First-principles data

DFT (r2SCAN) run on SrAg9Ga2 (I41/amd), (101) surface finished: surface energy = 0.9 J/m²
hybrid DFT (HSE06) run on K2Ag2GeSe4 (Fddd) finished: calculated least direct gap = 2.09 eV, calculated band gap with spin-orbit coupling = 2.02 eV [measured: K2Ag2GeSe4 (orthorhombic): band gap 2.0 eV]